DFT results

r²SCAN+rVV10 run on orthorhombic SnSiP (Cmcm, no. 63) finished: resistivity × MFP, worst axis = 224 ×10⁻¹⁶ Ω m²